First-principles data

| Crystal | Symmetry | Case | Theory | Remark | Result |
|---|---|---|---|---|---|
| MnZrSrBaO₆ | F4̄3m, no. 216 | - | WC | not the ground state; doubtful: it includes the strain energy of another functional's geometry | ΔH_mix relative to Sr₂ZrMnO₆ (Fm3̄m) and Ba₂ZrMnO₆ (Fm3̄m) 5.035 meV per atom |
| (0001)-oriented Mo₆V surface | R3̄m, no. 166 | 6.3 Å film | r2SCAN | - | electron work function 3.90 eV |
| MoTa₄Ti | P1̄, no. 2 | - | LDA | - | DOS near EF (about ±0.4 eV) 1.181 states/eV per atom |
| (0001)-oriented AlTa₆Ti₈ surface | R3̄, no. 148 | 11.2 Å film | EAM (force field) | - | specific surface energy 1.34 J/m2 |
| VW₃S₄Se₄ | Cm, no. 8 | - | GFN1-xTB (tight binding) | doubtful: it relaxed to a cell whose proportions differ from the given one's by over 8% | DOS near EF (about ±0.4 eV) 0.408 states/eV per atom |
| WPt5 | Cmmm | (100) surface, 5.8 Å film | HISS | - | DOS near EF (about ±0.2 eV) 0.535 states/eV per atom |
| VSe2 | - | I substituting for Se in a sheet, 4.17% I | HISS | doubtful | VBM depth below vacuum 6.33 eV |
| Sc2ZrN3 | P-3m1 | (10-10) surface, 11.0 Å film | HSE06 | - | DOS near EF (about ±0.2 eV) 0.128 states/eV per atom |
| In₇Co₃ | Im3̄m, no. 229 | - | r²SCAN+rVV10 | - | DOS near EF (about ±0.4 eV) 0.544 states/eV per atom; spin polarization near EF -59.02 %; maximum local spin moment 1.294 Bohr magnetons |
| W₄Ta₂Ti | C2/m, no. 12 | - | PET-MAD-S 1.6 (machine-learned potential) | - | formation energy from the elements -0.06 eV per atom |
| ordered BiSe₀.₅S₁.₅ | Cm, no. 8 | - | LDA | doubtful: it includes the strain energy of another functional's geometry | ΔH_mix relative to BiSe₂ (C2/m) and BiS₂ (C2/m) 1.218 meV per atom |
| (101)-oriented InZn₂Hf₃ surface | P4/mmm, no. 123 | 11.7 Å film | HSE06 | - | DOS near EF (about ±0.2 eV) 0.745 states/eV per atom |
| Zr₂MnIn₂S₆ | C2/m, no. 12 | - | r2SCAN | not the ground state | maximum local spin moment 4.436 Bohr magnetons |
| (100)-oriented Ga₃Co₄V surface | I4/mmm, no. 139 | 6.0 Å film | PBEsol | - | specific surface energy 1.91 J/m2 |
| Ag₅MgSr | - | (100) slab, about 7 Å thick, with Cu for the outermost Ag | BLYP | - | electron work function 3.36 eV |
| HfTiN | P3m1 | (11-20) surface, 6.2 Å film | r2SCAN | - | mean nearest-neighbor separation 2.035 Å; slab thickness d between the centres of the outermost atoms 4.707 Å; minimum distance between any two atoms 1.933 Å |
| YAg7Al5 | C2 | neutral Ag vacancy (next to 5 Ag, 5 Al and 2 Y), 26-atom cell, from the pure elements | MACE-MPA-0 (machine-learned potential) | - | formation enthalpy 0.87 eV |
| Am | I4/mmm, no. 139 | Cᵢ⁰, 32-atom cell | PBEsol | - | DOS near EF (about ±0.4 eV) 2.102 states/eV per atom; spin polarization near EF 0.16 %; total spin moment per cell 0.384 Bohr magnetons; maximum local spin moment 6.123 Bohr magnetons |
| CaMg5Y4 | P4/mmm | neutral Y vacancy (8-fold site), 40-atom cell | r2SCAN | - | mean radial displacement of the defect's first coordination shell (positive outward) -0.206 Å; largest host-atom relaxation distance 0.238 Å |
| MnRb₃H₅ | I4/mcm, no. 140 | - | AM05 | not the ground state | maximum local spin moment 4.124 Bohr magnetons |
| PrMnGe | P4/nmm | - | HSE12 | - | DOS near EF (about ±0.2 eV) 0.497 states/eV per atom; spin polarization near EF -33.82 %; maximum local spin moment 3.871 Bohr magnetons |
| Bi₂K₂RbCs₃ | P3m1, no. 156 | V_K⁰ (3-fold site), 32-atom cell | PBEsol | - | calculated energy separation between the highest filled and lowest empty states 0.000 eV |
| La₂O | P4/mmm, no. 123 | Hᵢ⁰, 24-atom cell, La-rich | r2SCAN | - | formation enthalpy -0.75 eV |
| (010)-oriented Li₂O surface | Pnma, no. 62 | 6.2 Å film | r²SCAN+rVV10 | doubtful: it includes the strain energy of another functional's geometry | specific surface energy 1.04 J/m2 |